First-principles data

InI2Br (P1) | r²SCAN+rVV10 | calculated minimum direct band gap with spin-orbit coupling 1.89 eV
MoFe2P12 (Pbcn), O on P's site, site 8d at 0.09 0.44 0.36 | HSE06 | transition level ε(1+/0) measured from the VBM 0.50 eV | transition level ε(1+/0) measured down from the CBM 0.14 eV
Sr4RhO6(02-21) surface (R-3c), terminated by O over O, Sr2O (out of Sr2O2) and O, from the bulk band edges | HSE06 | electron affinity χ 3.41 eV
ordered Mg0.8Hg0.2S (R3m), Li-for-Mg substitution (Li(Mg)), Wyckoff position 3a at (0, 0, 0), chemical potentials most favourable to the defect | r²SCAN with HSE06 band edges | defect formation energy E^f for a mid-gap Fermi level 0.10 eV
Cu3Sn (Cmcm), Cu_Sn–Sn_Cu double antisite, charge: 0 | r2SCAN | formation energy of a pair of neighbouring anti-site defects 1.06 eV
Rb5LiO2Te (P4/mmm), N-for-O substitution (N(O)), optimal growth conditions for forming the defect | r²SCAN+rVV10 with HSE06 band edges | defect formation energy ΔH_D,q (q = +1, E_F = E_V) 2.12 eV | defect formation energy ΔH_D,q (q = 0, E_F = E_V) 2.81 eV | defect formation energy ΔH_D,q (q = -1, E_F = E_V) 5.01 eV
AlN, O migration by the vacancy mechanism, wurtzite, on N's site, paired with a vacancy of N, charge +2 | RPA+ on HSE06's orbitals (remark: The guest and the vacancy have formal charges of one sign, so they may repel, and be kept together only by the definition; this method missed its lab check) | (0 0 1) in-plane migration barrier 4.60 eV
Sr2Ge2Se5 (P21/c), vacant Se site (Va(Se)), 4e position (0.1, 0.09, 0.94), grown under conditions most conducive to this defect | r²SCAN+rVV10 with HSE06 band edges (remark: further charges may be stable) | defect formation energy E^f for a mid-gap Fermi level 0.83 eV
ordered inverse spinel Zn2TiO4, Pr-for-Zn substitution (Pr(Zn)), 4c site (0.25, 0.25, 0.62), most favorable growth conditions for this defect | r²SCAN with HSE06 band edges (remark: further charges may be stable) | defect formation energy E^f for a mid-gap Fermi level 0.67 eV
NixFe1−xTa2O6 (x = 0.25) (P42/mnm), random solid solution | r²SCAN+U | average nearest-neighbor distance d(Ni–O) 2.10 Å | average nearest-neighbor distance d(Fe–O) 2.14 Å
rock-salt CdS (Fm-3m), self-trapped hole | r2SCAN (remark: no self-trapped carrier was found) | self-trapping energy E_ST 0.00 eV
post-titanite CaGe2O5, Cl-for-O substitution (Cl(O)), 4g site at (0.16, 0.06, 0), under growth conditions most favorable to the defect | r²SCAN with HSE06 band edges (remark: further charges may be stable) | defect formation energy E^f for a mid-gap Fermi level 2.08 eV
Sc2Se3 (C2/m), Br-for-Se substitution (Br(Se)), Wyckoff 4i, x = 0.26, y = 0, z = 0.75, growth conditions giving the defect its lowest formation energy | r²SCAN with HSE06 band edges | defect formation energy ΔH_D,q (q = +1, E_F = E_V) -1.04 eV | defect formation energy ΔH_D,q (q = 0, E_F = E_V) 0.34 eV
YAu3(001) surface (Pmmn), terminated by 2 Au over YAu | r2SCAN | workfunction 4.29 eV
Rb2Ag(SCN)3(110) surface (P21/c), terminated by half a layer of Ag over Ag, from the bulk band edges | r2SCAN | electron affinity χ 2.01 eV
SrZrSe3(101) surface (Pnma), terminated by Se over Sr, from the bulk band edges | r²SCAN+rVV10 | electron affinity χ 4.91 eV